splitting of CCHC(C)CO* into co-products CCHCC* and CO* on the (10$\bar{1}$1) face of ruthenium by rev-vdW-DF2 (remark: this method missed its lab check) -> forward barrier E$_a$,fwd, referenced to the adsorbed reactant 0.56 eV